DFT results

[HISS] interstitial H in amorphous In-Ga-Zn oxide (In:Ga:Zn = 10:1:1), mean over sites (remark: a learned potential made the glass; not checked against measurements; leaves out levels buried in the valence band, so may be too shallow; some of its traps are shallow in r2SCAN, and may ionise in a larger cell): filled Kohn-Sham defect level relative to the conduction band minimum (charge -1, as a hydroxyl beside two trapped electrons) = -0.99 eV
[DD-PBE0] V_O in a-Ga-Zn-O (Ga:Zn = 1:5), averaged over sites (remark: a learned potential made the glass; may be too deep; leaves out levels buried in the valence band, so may be too shallow): filled Kohn-Sham defect level relative to the conduction band minimum (charge 0) = -2.57 eV
[r2SCAN] H interstitial defect in a low-density amorphous InGaZnO4 network (5.24 g cm⁻³), averaged over sites (remark: a learned potential made the glass; not checked against measurements; leaves out levels buried in the valence band, so may be too shallow; some of its traps are shallow in r2SCAN, and may ionise in a larger cell): filled Kohn-Sham defect level relative to the conduction band minimum (charge -1, as a hydroxyl beside two trapped electrons) = -0.55 eV
[DD-PBE0] amorphous indium gallium oxide (In:Ga = 3:1 in atomic ratio) with interstitial hydrogen, averaged over sites (remark: a learned potential made the glass; not checked against measurements; leaves out levels buried in the valence band, so may be too shallow; some of its traps are shallow in r2SCAN, and may ionise in a larger cell): filled Kohn-Sham defect level relative to the conduction band minimum (charge -1, as a hydroxyl beside two trapped electrons) = -1.34 eV